Simulation summary

* alpha-quartz silicon(IV) oxide in P3₂21, no. 154, pair made of Si-site As and Si-site As, charge +1, spin 1/2, about C1 symmetry, nucleus: O with 1 Si at 1.64 Å and 1 As at 1.71 Å, 1.71 Å from the atom with the most spin: PBEsol on HSE06 geometries (remark: this charge is never the stable one) ¹⁷O isotropic hyperfine coupling constant -40.2 MHz, oxygen-17 anisotropic hyperfine constant b, defined by A∥ = a + 2b -7.37 MHz, nuclear quadrupole coupling constant of ¹⁷O -7.79 MHz, atomic spin population (Voronoi partitioning) 0.041 electrons
* baddeleyite-type hafnium(IV) oxide, pair made of O-site F and O-site F, charge -1, spin 1/2, on the O site with 3 Hf at a mean 2.08 Å and the O site with 3 Hf at a mean 2.08 Å, about C1 symmetry, nucleus: O with 4 Hf at 2.13 to 2.19 Å, 2.18 Å from the atom with the most spin: DD-PBE0 on HSE06 geometries ¹⁷O isotropic hyperfine coupling constant -6.00 MHz, oxygen-17 anisotropic hyperfine constant b, defined by A∥ = a + 2b -6.10 MHz, atomic spin population (Voronoi partitioning) 0.087 electrons
* corundum (aluminum(III) oxide), Al-site La, charge +1, spin 1/2, about C1 symmetry, nucleus: O with 4 Al at 1.86 to 1.98 Å, 2.59 Å from the atom with the most spin: HSE06 ¹⁷O isotropic hyperfine coupling constant -3.03 MHz, oxygen-17 anisotropic hyperfine constant b, defined by A∥ = a + 2b -4.41 MHz, nuclear quadrupole coupling constant of ¹⁷O 2.20 MHz, asymmetry of the EFG tensor 0.54, atomic spin population (Voronoi partitioning) 0.023 electrons, net s-electron spin within the atom's projector augmented-wave sphere 0.001 electrons